Computed values

At the r²SCAN+rVV10 level, a single W adatom on Cu(111) under 1.5% of biaxial tension shows a shortest distance to an Cu atom at the most stable adsorption site of 2.49 Å, a Δz from the clean surface's topmost atom, at the most stable binding site of 1.94 Å, a net Bader charge at the lowest-energy adsorption site of 0.26 e and an abs(ms) of the adatom from Hirshfeld partitioning, lowest-energy adsorption site of 3.75 Bohr magnetons.